First-principles data

compound, symmetry, case, functional, remark, result
FeMnPtPd₂Ni₃, Pm, at 3 GPa, HSE06, doubtful: the cell isn't fully relaxed, theoretical band gap 0.00 eV
Au₃NO₃Se, R3c, -, PBEsol, -, lowest optical phonon at the zone centre (negative if imaginary) 35.28 cm⁻¹
PdCo₂RhO₆, R3, R3 order with 50% unlike pairs, PBEsol, -, volume 9.6 Å³/atom
Ba3ZnP2O, P4/mmm, at 3 GPa, HSE06, -, change in volume -6.886 %